First-principles data

Si vacancy with added 2 H near the interface of HfO2/SiO2 on Si(001), 3.0 Å into the Si from interface 1, the upper (001) face of Si against SiO2 by HSE06 hybrid DFT (remark: one site in one model; a nearby site is lower; a lower state of another sort isn't counted; not checked against measurements) => binding energy (positive if bound) relative to 2 separate atoms of interstitial H 6.5 Å into the Si (Fermi level at the VBM of Si) 3.38 eV, binding energy (positive if bound) relative to 2 separate atoms of interstitial H 6.5 Å into the Si (Fermi level at mid-gap of Si) 4.61 eV